Computed values

compound; symmetry; case; method; remark; result
Co7Ga3; C2/m; -; optB86b-vdW; doubtful: it includes the strain energy of another functional's geometry; enthalpy of formation -0.13 eV per atom
Cu5Al; -; thin (10-10)-oriented layer, approximately 8 Å in thickness, {11-20}-oriented in the parent hexagonal frame, silver in place of the outermost copper; DFT-LDA; -; vacuum work function 4.60 eV
GaAl5Sb6; R3; substitutional Cd on the Ga site (CdGa), 1-in-4 replacement; HSE06 hybrid DFT; doubtful: it includes the strain energy of another functional's geometry; substitution energy 0.93 eV
Ga8Te4Se3S; P1; substitutional Si on the Ga site (SiGa) (site 3 of 8), 1-in-16 replacement; HSE06+D3(BJ); doubtful: a missing or small moment may come from starting with too little spin, or none; "theoretical largest energy gap near the Fermi level 0.467 eV; theoretical energy of the lowest unoccupied state relative to the highest occupied state 0.000 eV; net spin magnetic moment per cell 0.000 μ_B; largest single-site spin moment (m_max) 0.002 μ_B"
alpha-WP2; -; substitutional Sb on the P site (SbP) (6-fold site), 1-in-24 replacement; HLE17; -; mean density of states in a window of roughly ±0.4 eV centred on EF 0.356 states/eV per atom
Zn4HgSeTe4; P1; -; B1WC; doubtful: it includes the strain energy of another functional's geometry; alloy formation enthalpy from the I-4 parent compounds Zn5SeTe4 and Hg5SeTe4 3.935 meV/atom
Pt5ZnAs; P4/mmm; -; optB88-vdW; -; mean density of states in a window of roughly ±0.4 eV centred on EF 0.472 states/eV per atom
brownmillerite Ca2Al2O5; -; substitutional In on the Al site (InAl) (4-fold site), 1-in-8 replacement; HSEsol; -; "theoretical largest energy gap near the Fermi level 4.482 eV; theoretical energy of the lowest unoccupied state relative to the highest occupied state 4.482 eV"
Ti2Ge; I4/mcm; -; SCAN+rVV10; doubtful: it includes the strain energy of another functional's geometry; enthalpy of formation -0.67 eV per atom
La3MnRu5Sb6; Cmm2; close pair; DFT (PBEsol); -; "mean density of states in a window of roughly ±0.4 eV centred on EF 0.716 states/eV per atom; degree of spin polarisation around EF -19.08 %; net spin magnetic moment per cell 5.216 μ_B; largest single-site spin moment (m_max) 2.628 μ_B"
ZrPdSb; Pnma; (001) surface, 15.8 Å thick layer; PET-OMAD-S (machine-learned potential); -; surface formation energy 1.50 J m⁻²
Na2LiTlCl6; R3; -; HSE06 hybrid DFT; -; theoretical energy of the lowest unoccupied state relative to the highest occupied state 3.813 eV
VCr7; I4/mmm; -; PET-OMat-S (machine-learned potential); -; "C44 83.27 GPa; Poisson's ratio νH in the Hill approximation 0.288; polycrystalline longitudinal sound velocity 6.986 km/s; transverse sound velocity vt of the polycrystalline aggregate 3.809 km/s; θD from elastic constants 556.8 K"
Pb6Cd2SeTe7; Pm; neutral Pb vacancy (site 1 of 6), 32-atom cell; r2SCAN meta-GGA; -; "mean outward NN displacement Δr around the defect -0.009 Å; largest displacement magnitude among host-lattice atoms 0.222 Å"
trigonal Na3InCl6; -; (0001) surface, 6.2 Å thick layer; HSE06 hybrid DFT; -; theoretical minimum direct band gap 5.500 eV
Mg3Ge2; P43212; (101) surface, 9.9 Å thick layer; optB86b-vdW; -; vacuum work function 4.01 eV
γ-GaSe; -; substitutional Ru on the Ga site (RuGa) (site 2 of 2), 1-in-14 replacement; HSE06+D3(BJ); -; "theoretical energy of the lowest unoccupied state relative to the highest occupied state 0.774 eV; net spin magnetic moment per cell 1 μ_B; largest single-site spin moment (m_max) 0.660 μ_B"
Ba2TaN3; C2/c; (001) surface, 19.7 Å thick layer; HSE12s; doubtful: it includes the strain energy of another functional's geometry; surface formation energy 0.71 J m⁻²
Li5NBr2; Immm; neutral Br on the N site (BrN), relative to the pure elements, supercell of 40 atoms; HSE06 hybrid DFT; doubtful: it includes the strain energy of another functional's geometry; defect formation energy 2.21 eV
W7Mo5; C2/m; (100) surface, 20.0 Å thick layer; EAM (force field); -; surface formation energy 2.34 J m⁻²
Ca5Ag; P4/mmm; (110) surface, 8.0 Å thick layer; r2SCAN+SOC; -; mean density of states in a window of roughly ±0.2 eV centred on EF 1.050 states/eV per atom
CaSn2Bi2; Cmcm; (001) surface, 4.6 Å thick layer; HSE06 hybrid DFT; -; theoretical E_gap 0.00 eV
tau4-FeAl3Si2; Pbcn; -; vdW-DF-C09; doubtful: it includes the strain energy of another functional's geometry; enthalpy of formation -0.29 eV per atom
Ag2FeSnSe2S2; Pc; -; HSE06 hybrid DFT; not the ground state; magnetic moment per atom 0.50 Bohr magnetons per atom